Computed values

Within DFT-PBEsol, Li_Mg (site 2 of 3) in Mg₅Zn₂O₇ (R3̄m, no. 166) (doped with 6.67% lithium) (remark: doubtful: the moment doesn't fit the electron count, so bands are partly filled on this k-mesh) is found to have a calculated widest gap near the Fermi level of 3.000 eV and a calculated gap between filled and empty levels of 0.000 eV.
Within WC, La_Th in ThPdSn (F4̄3m, no. 216) (1 in every 8 substituted) is found to have a calculated widest gap near the Fermi level of 0.310 eV and a calculated gap between filled and empty levels of 0.000 eV.